At the MACE-MPA-0 (machine-learned potential) level, an aluminum-on-cobalt substitution (Al_Co) in cubic ZrTaCo4 (F-43m) (1 in 16) shows a substitution energy E_sub of -0.7 eV. At the DFT-PBEsol level, orthorhombic Mn2Co3CuNi2 (Fmmm) shows a D(E) averaged from about 0.4 eV below to about 0.4 eV above E_F of 1.405 states/eV per atom, a degree of spin polarisation around E_F of 16.18 %, a largest local spin magnetic moment μ_spin of 2.589 μB and a ΔH_mix relative to MnCo2Ni (P4/mmm) and MnCu2Ni (P4/mmm) of 30.34 meV per atom. According to hybrid DFT (HSE06), a neutral germanium vacancy (V_Ge) in hexagonal BaPd2Ge (P63/mmc) (32-atom cell, from the pure elements) (remark: doubtful: it includes the strain energy of another functional's geometry) has a formation energy of 2.3 eV. At the DFT (r2SCAN) level, the (10-10) surface of La3RhIn3Sn2 (P-62m) (19.9 Å film) shows an E_surf of 0.8 J/m². According to hybrid DFT (HSE06), orthorhombic FeB4 (Pnnm) has an E_form of 0.0 eV/atom. According to DFT-PBEsol, tetragonal Zr3Co2Au (P4/mmm) (remark: doubtful: the k-mesh, or the interpolation on it, may be too coarse) has a largest local spin magnetic moment μ_spin of 0.000 μB. According to PBEsol+D3(BJ), monoclinic KTlO(010) (C2/m) (3.6 Å film) has a VBM depth below vacuum of 3.8 eV. According to DFT-PBEsol, hexagonal Pd2Sn (P-62m) has a stiffness matrix element C33 of 160.5 GPa, a stiffness matrix element C44 of 54.52 GPa and a ν_VRH of 0.368. According to AM05, monoclinic La4AsPSe2 (C2) (remark: doubtful: it includes the strain energy of another functional's geometry) has a ΔH_mix relative to La2AsSe (C2/c) and La2PSe (C2/c) of 1.853 meV per atom. According to rVV10, a neutral lead interstitial (Pb_i) in cubic PbCl2 (Fm-3m) (24-atom cell, Pb-rich) has a formation energy of 2.3 eV. According to DFT (LDA), the (001) surface of ZrNiSi (P4/nmm) (19.0 Å film) has a calculated energy band gap of 0.0 eV. According to DFT-PBEsol, hexagonal Sc3Pt2Ag3(10-10) (P-62m) (12.5 Å film) has a work function Φ of 3.7 eV. At the r2SCAN+SOC level, hexagonal TiNbCN (P-6m2) shows a D(E) averaged from about 0.4 eV below to about 0.4 eV above E_F of 0.477 states/eV per atom. According to vdW-DF, rhombohedral V2O3 (R-3) has a calculated energy band gap of 0.0 eV. When V2O3 (phase not stated) is measured, the band gap is 0.6 eV (approximate, insulating phase below about 150 K). According to r2SCAN+D3(BJ)+SOC, a zinc-on-germanium substitution (Zn_Ge) in cubic V6GeSb (Pm-3) (1 in 4) has a D(E) averaged from about 0.4 eV below to about 0.4 eV above E_F of 1.121 states/eV per atom. According to DFT (r2SCAN), orthorhombic Pb2SnSTeSe (Cmcm) has a hole conductivity effective mass (directional harmonic mean) of 0.127 m_e.